Simulation summary

At the DFT (PBEsol) level, neutral vanadium on the ruthenium site in tetragonal Ru$_{4}$VGe$_{3}$ (space group I4/mmm, No. 139) (32-atom cell, from the pure elements) shows a formation enthalpy of -0.12 eV. According to SOGGA, a neutral W-on-Ta antisite (site 1 of 2) in V2WTa2C5 (space group R3m) (40-atom cell, from the pure elements) (remark: doubtful: it includes the strain energy of another functional's geometry) has a formation enthalpy of 1.52 eV. At the DFT (r2SCAN) level, neutral iridium on the nickel site (Ir$_\text{Ni}$) in tetragonal NiIrY$_{2}$ (space group P4/mmm, No. 123) (32-atom cell, from the pure elements) shows a formation enthalpy of -1.06 eV. According to PET-OMAD-S (machine-learned potential), a neutral missing silicon atom (v$_\text{Si}$) (3-fold site) in trigonal Sr$_{3}$Si$_{5}$ (space group P31m, No. 157) (48-atom cell, Si-rich) has a formation enthalpy of 1.89 eV. According to DFT (PBEsol), a neutral missing copper atom (v$_\text{Cu}$) (4-fold site) in tetragonal Cu$_{3}$PdBa$_{2}$Sb$_{4}$ (space group P$\bar{4}$m2, No. 115) (30-atom cell, from the pure elements) has a formation enthalpy of 0.28 eV. According to DFT (LDA), neutral arsenic on the antimony site (As$_\text{Sb}$) (site 1 of 3) in monoclinic Ga$_{5}$As$_{2}$Sb$_{3}$ (space group Cm, No. 8) (30-atom cell, from the pure elements) (remark: doubtful: it includes the strain energy of another functional's geometry) has a formation enthalpy of -0.23 eV. According to DFT (PBEsol), neutral fluorine at an interstitial site (F$_\text{i}$) in monoclinic Ag$_{2}$TeS (space group Pc, No. 7) (32-atom cell, from the pure elements) (remark: doubtful: the cells may differ in a second way, such as a distortion that only some of them made, so their differences needn't come from the stated change) has a formation enthalpy of -1.40 eV. At the GAM level, a neutral missing plutonium atom (v$_\text{Pu}$) in orthorhombic PtPu (space group Cmcm, No. 63) (24-atom cell, Pt-rich) (remark: doubtful: it includes the strain energy of another functional's geometry) shows a formation enthalpy of 1.65 eV. According to DFT (PBEsol), a neutral Se-on-S antisite in BaLaCuS2Se (space group Cmcm) (36-atom cell, from the pure elements) has a formation enthalpy of 0.30 eV. At the r2SCAN+SOC level, a neutral Cu interstitial in Ge5Si9C2 (space group Pmm2) (32-atom cell, from the pure elements) (remark: doubtful: it includes the strain energy of another functional's geometry) shows a formation enthalpy of 1.80 eV. According to DFT (LDA), a neutral missing silicon atom (v$_\text{Si}$) (6-fold site) in triclinic Ni$_{3}$Si$_{4}$ (space group P$\bar{1}$, No. 2) (35-atom cell, Ni-rich) (remark: doubtful: it includes the strain energy of another functional's geometry) has a formation enthalpy of 1.99 eV. At the hybrid DFT (HSE06) level, neutral krypton at an interstitial site (Kr$_\text{i}$) in orthorhombic MnMg$_{2}$BaSe$_{4}$ (space group Cmcm, No. 63) (32-atom cell, from the pure elements) (remark: doubtful: it includes the strain energy of another functional's geometry) shows a formation enthalpy of 2.66 eV. At the PET-OMAD-S (machine-learned potential) level, neutral vanadium on the titanium site (12-fold site) in orthorhombic VTiCSi (space group Pmm2, No. 25) (32-atom cell, from the pure elements) shows a formation enthalpy of 0.38 eV. At the N12 level, a neutral As interstitial in K2Sc2As2O (space group I4/mmm) (35-atom cell, from the pure elements) (remark: doubtful: it includes the strain energy of another functional's geometry) shows a formation enthalpy of 1.71 eV. According to DFT (LDA), a neutral missing arsenic atom (v$_\text{As}$) (site 4 of 4) in trigonal Al$_{2}$PAs (space group P3m1, No. 156) (64-atom cell, from the pure elements) (remark: doubtful: it includes the strain energy of another functional's geometry) has a formation enthalpy of 4.05 eV. According to hybrid DFT (HSE06), neutral molybdenum on the chromium site (Mo$_\text{Cr}$) in rhombohedral CrMo$_{3}$Hf$_{2}$ (space group R$\bar{3}$m, No. 166) (24-atom cell, from the pure elements) (remark: doubtful: it includes the strain energy of another functional's geometry) has a formation enthalpy of -1.34 eV.